Calculated properties

We ran DD-PBE0 on HSE06 geometries on interstitial Ti in β-silicon nitride (space group P6₃/m) (charge +2, spin 1, about S6 symmetry, nucleus: Ti with 6 N at 2.39 Å, part of the defect and with the most spin) (remark: not checked against measurements) and found that its ⁴⁷Ti quadrupolar coupling constant is 49.1 MHz.